Simulation summary

Formula, System, Theory, Remark, Total electron-impact ionization cross section at 8 eV [Å²], Total electron-impact ionization cross section at 10 eV [Å²], Total electron-impact ionization cross section at 12 eV [Å²], Total electron-impact ionization cross section at 15 eV [Å²], Total electron-impact ionization cross section at 20 eV [Å²], Total electron-impact ionization cross section at 30 eV [Å²]
gaseous Ge(NMe2)4, name: tetrakis(dimethylamino)germane, binary-encounter-Bethe (BEB) theory on G0W0 levels//ωB97X-D3(BJ), not checked against measurements, 0.0243, 1.06, 2.44, 5.94, 14.4, 26.7
gaseous HfCp, name: (cyclopentadienyl)hafnium, binary-encounter-Bethe (BEB) theory on G0W0 levels//ωB97X-D3(BJ), not checked against measurements, 1.66, 3.36, 5.16, 7.55, 11.2, 15.8